First-principles data

We ran B3PW91 on HgCaF4 (space group P4/mmm) (remark: doubtful: it includes the strain energy of another functional's geometry) and found that its energy of mixing ΔE_mix (reference states: CaF2 and HgF2, both in space group Fm-3m) is -0.320 meV/atom.

We ran r²SCAN+D3(BJ) on CuKO (space group I4/mmm) (+1.5% (001) biaxial strain) and found that its elastic strain energy is 2.260 meV/atom and its mean in-plane stress (negative in compression) is 1.225 GPa.

We ran evGW0@r²SCAN on H2GaCl5 (space group P1) and found that its computed minimum direct band gap is 8.311 eV.

When CuCs5SbAs (space group R3m) is calculated with r²SCAN+D3(BJ)-ATM, the conduction-band effective mass is 0.46 mₑ.

We ran GAM on ordered InAs0.4Sb0.6 (space group Imm2) and found that its formation energy is -0.07 eV/atom.

When InIrHfMg (space group F-43m) is calculated with PET-OMAD-S (machine-learned potential), the softest optical mode frequency at q = 0 (negative if unstable) is 118.1 cm⁻¹.

We ran DFT-PBEsol on TlMgAlCl6 (space group P312) (remark: without LO-TO splitting) and found that its ω_max(Γ) is 377 cm⁻¹.

We ran DFT-PBEsol on Si4GePt3 (space group R3) and found that its formation energy is -0.22 eV/atom.

We ran DFT-HSE06 on CrB-type niobium monoboride (space group Cmcm) and found that its average DOS within approximately ±0.2 eV of the Fermi level is 0.205 states/eV per atom and its average Fermi velocity is 6.541 10⁵ m/s.

We ran DFT-PBEsol on ordered Ge0.5Si0.5C (space group P-4m2) (pressure: 4 GPa) and found that its softest optical mode frequency at q = 0 (negative if unstable) is 283.2 cm⁻¹, its mean high-frequency relative permittivity is 7.498, its isotropic average of the lattice thermal conductivity tensor at 300 K is 239.7 W/(m K), its 300 K lattice thermal conductivity (LTC) transverse to the c axis is 261.0 W/(m K), its c-axis component of the lattice thermal conductivity tensor at 300 K is 197.1 W/(m K) and its direction-averaged lattice contribution to the thermal conductivity at 300 K with every element isotopically pure is 381.7 W/(m K).

We ran DFT-PBEsol on ordered Sr0.5Ca0.5ScAsO (space group Pm) (remark: doubtful: it relaxed to a cell whose proportions differ from the given one's by over 8%) and found that its average volume per atom is 21.3 A^3/atom.

We ran DFT-PBEsol on Zn2CdS3 (space group P3m1) (+2.4% (11-20) biaxial strain) (remark: without LO-TO splitting) and found that its ω_max(Γ) is 323 cm⁻¹.